## Cd1 I6 Pb2 (space group P-31m, #162)
rev-vdW-DF2 results
bulk modulus B: 14 GPa

## Co1 O2 Sr1 (space group P3_121, #152)
HSE06 results
mean atomic volume: 15.3 Å^3/atom